Computed values

Calculations on orthorhombic PbSiC₂ in Pmm2, no. 25 with rev-vdW-DF2 yield a cell volume per atom of 15.7 Å3/atom.